Sr₂Pt(OH)₈ (space group P2₁/c, No. 14) by DFT-r2SCAN => field gradient Vzz (Sr) -6.33 ×10²¹ V/m², field gradient's asymmetry (Sr) 0.63, quadrupole coupling size (Sr) 46.7 MHz, highest NQR line (Sr) 7.53 MHz